| formula | system | functional | remark | ⟨d⟩ of the stretching bonds [Å] | longitudinal Cartesian force constant between the bonded atoms [eV/Å²] |
|---|---|---|---|---|---|
| a-SiO2 surface at a coverage of 4.1 OH/nm² | band of the Si-O stretch of OH bonded to Hf and Si (one mode per cell) at the reacting site after the step (O)2HfCl2* + H2O → (O)2HfCl(OH)* + HCl (earlier: HfCl4 binds at O-H and loses Cl as HCl, then the grafted group loses Cl as HCl to another O-H), 1.5 nm² supercell | r2SCAN+rVV10 | one small patch, and a learned potential made the glass; the product may have lower forms | 1.679 | 18.1 |